DFT results

rev-vdW-DF2 predicts that the H-elimination step cyclo[CCHCH(O)CHCH]* → cyclo[CCCH(O)CHCH]* + H* on an Ru(10-11) slab (remark: this method missed its lab check) has a forward barrier E_a,fwd, referenced to the adsorbed reactant of 0.90 eV.